Computed values

formula	space group	method	net magnetic moment excluding Dy 4f moments [μB per formula unit]	magnetization μ0M (Dy-4f moments not included) [T]
CeDy3K4S8	R-3m, #166	r2SCAN+rVV10	1	0.028